First-principles data

crystal	symmetry	theory	result
orthorhombic Li$_2$GeI$_4$	Pnma	DFT-r2SCAN	magnetic moment 0.00 μB/atom
orthorhombic SiAsCl	Pmn2$_1$	DFT-r2SCAN	electronic permittivity 5.45